crystal  space group  case  functional  remark  result
decomposition of surface-bound CCHCHCHO to surface-bound CCHCHCO and hydrogen adatom on Ru(10-11)  -  -  harmonic transition-state theory on r2SCAN+rVV10//rev-vdW-DF2  the same calculation in rev-vdW-DF2 missed its lab check on barriers  lg(k_fwd/s⁻¹) at 200 °C 11.4; lg(k_fwd/s⁻¹) at 300 °C 11.7; lg(k_fwd/s⁻¹) at 400 °C 11.9; common logarithm of the rate constant of the back reaction in s⁻¹ per site, at 300 °C and unit coverages 6.0
aqueous cleavage of the Si-O bond of Si(OSi(OH)3)(OH)2-OSi(OH)3 (a cluster model of SiO2) by HF2⁻  -  microsolvated by 3 extra waters, 1 mol/L etchant, associative route  PBE0-D3(BJ)/SMD//B3LYP-D4  this method missed its lab check; the change with temperature is unreliable  base-10 logarithm of the per-bond Eyring rate in s⁻¹ at 80 °C and an etchant concentration of 1 mol L⁻¹ 5.5
gaseous SnF4(OMe2)  -  -  PBE0-D3(BJ)  -  μ 6.20 D; HOMO energy, E_HOMO -9.66 eV; calculated HOMO–LUMO gap 7.38 eV; zero-point correction 238.6 kJ mol⁻¹; standard entropy S° at 298 K 441 J/(mol K); harmonic wavenumber of the strongest infrared band 649 cm-1
wurtzite GaN with 16.7% Y on the cation sublattice  -  (0001)-oriented film at -3% epitaxial strain, biaxial, one Ga40Y8N48 special quasirandom structure, uniform switching through the hexagonal layered (h-BN-type) phase  LDA  not checked against measurements  ferroelectric switching barrier 548.5 meV per formula unit; energy of the switched state referenced to the as-built state, dopants staying on the same sites 4.3 meV per formula unit
isolated neutral K–Re atom pair  -  collision: head-on, energy: CM frame, electronic state: lowest found  scalar-relativistic ωB97M-V  not checked against measurements  classical turning point at 300 eV 0.843 Å; classical turning point at 1000 eV 0.609 Å; classical turning point at 3000 eV 0.4318 Å
gaseous SF3Cl  -  name: chlorotrifluorosulfur  binary-encounter-Bethe (BEB) theory on Hartree-Fock orbitals with an ωB97M-V threshold  not checked against measurements  total electron impact ionisation cross-section at 15 eV 0.260 Å²; total electron impact ionisation cross-section at 20 eV 1.31 Å²; total electron impact ionisation cross-section at 30 eV 3.77 Å²; total electron impact ionisation cross-section at 50 eV 6.52 Å²; total electron impact ionisation cross-section at 70 eV 7.60 Å²; total electron impact ionisation cross-section at 100 eV 8.00 Å²
beta-Si3N4  P6_3/m  nitrogen–silicon divacancy, charge 0, spin 1/2, on the N site with 3 Si at a mean 1.73 Å, about Cs symmetry, nucleus: Si with 4 N at 1.62 to 1.78 Å, 3.39 Å from the atom with the most spin, mean of 2 alike  HSE06  the isotropic part lacks core polarization  ²⁹Si A-tensor principal component of least magnitude 2.79 MHz; ²⁹Si A-tensor principal component of second-largest magnitude 3.61 MHz; ²⁹Si A-tensor eigenvalue of greatest magnitude 4.05 MHz
gas-phase reaction Si(CH3)2(N(CH3)2)2 + SiH(OSiH3)3 → Si(CH3)2(N(CH3)2)(Si(OSiH3)3) + HN(CH3)2  -  second reactant: a molecular model of a hydride; surface modeled: silica  transition-state theory with Eckart tunneling on PW6B95-D3(BJ)//ωB97X-D3(BJ)  not checked against measurements  decadic logarithm of the reaction rate constant in cm³ per molecule per second at 100 °C in the high-pressure limit -42.2; decadic logarithm of the reaction rate constant in cm³ per molecule per second at 200 °C in the high-pressure limit -36.7; decadic logarithm of the reaction rate constant in cm³ per molecule per second at 300 °C in the high-pressure limit -33.1; decadic logarithm of the reaction rate constant in cm³ per molecule per second at 400 °C in the high-pressure limit -30.5
gas-phase dissociative ionization e⁻ + RuCpMe(CO) → RuCp(CO)⁺ + CH3 + 2 e⁻  -  -  r2SCAN-D4//ωB97X-D3(BJ)  not checked against measurements  Eth (thermochemical, 0 K) 8.98 eV
MeCHO adsorbed on TiN(111), with a full layer of NH in the places of the next N  -  coverage 1.08 per nm², intact  r2SCAN+rVV10  an idealized termination  substrate deformation energy E_def,sub 0.05 eV; adsorbate deformation energy 0.00 eV; interaction energy of adsorbate and substrate frozen in their adsorbed geometries -0.39 eV; non-local dispersion part of the adsorption energy -0.21 eV
InGaZnO4 (indium gallium zinc oxide)  P2/m  pair made of an Al substitutional on Zn and interstitial O, row-ordered Ga/Zn, charge state -1, at the O site coordinated by 2 Ga (1.89–1.90 Å) and 2 Zn (1.99–2.34 Å)  r2SCAN  such values missed their lab check  initial-state chemical shift of the oxygen 1s binding energy for one atom 1.2 Å from the centre of the defect, referenced to the perfect lattice -1.78 eV; initial-state chemical shift of the oxygen 1s binding energy for one atom 1.3 Å from the centre of the defect, referenced to the perfect lattice -2.18 eV; initial-state O 1s core-level binding-energy shift relative to the perfect crystal (single atom 2.4 Å from the defect center, lower value of the 2 inequivalent sites at that distance) -0.50 eV; initial-state O 1s core-level binding energy shift relative to the pristine crystal for an atom 2.4 Å from the defect center (higher value of 2 inequivalent site types at that distance) -0.22 eV; initial-state O 1s core-level binding-energy shift relative to the perfect crystal (single atom 2.7 Å from the defect center, lower value of the 2 inequivalent sites at that distance) -0.91 eV; initial-state O 1s core-level binding energy shift relative to the pristine crystal for an atom 2.7 Å from the defect center (higher value of 2 inequivalent site types at that distance) -0.67 eV
antipolar orthorhombic (Pbca) ZrO2 with Ge on 6.25% of the cation sites, with the dopants filling adjacent cation planes in turn, normal to the polar phase's c axis  -  fully relaxed Zr30Ge2O64 supercell  LDA  not checked against measurements  energy difference from the polar Pca2_1 phase, E − E(Pca2_1) 14.1 meV per formula unit
free-standing GaTe monolayer with an Au adatom  -  -  rev-vdW-DF2  -  stable charge state at midgap Fermi level 0.00 e
Al0.67Sc0.33N, layered hexagonal, buckling suppressed by constraint, Ga dopant on 16.7% of cation sites  -  in-plane lattice fixed to that of wurtzite (0001) at -2% biaxial strain, one Al24Sc16Ga8N48 special quasirandom structure  r2SCAN+rVV10  -  volume per cation 20.91 Å³; c/a ratio 1.468; mean biaxial stress (tension positive) -37.3 GPa
the gas-phase dissociative electron attachment e⁻ + Sb(SH)3 → Sb(SH)2 + SH⁻  -  -  PBE0-D3(BJ)//ωB97X-D3(BJ)  not checked against measurements  Eth (thermochemical, 0 K) 0.35 eV
clean Cu(111)  -  reaction [C6H13S]* + Ru(tmm)(CO)3 → [C6H13S]Ru(tmm)(CO)2* + CO (Ru(tmm)(CO)3 = tricarbonyl(trimethylenemethane)ruthenium) at a full inhibitor layer of hexanethiol (bound by HexSH → C6H13S* + ½ H2; 6.1 per nm²), less one molecule per cell,, 1.48 nm² supercell, gas pressure 10 Pa  transition-state theory on optB88-vdW//r2SCAN+rVV10  not checked against measurements; a structure isn't fully relaxed; from a constrained structure, not a true saddle; with estimated vibrations  kB T² d ln k/dT for the reaction from the adsorbed state at 250 °C 3.45 eV; log10 of the surface reaction rate constant relative to the adsorbed state, k in s⁻¹, T = 250 °C -20.2; lg of the reactive collision probability at the surface at 250 °C -31.7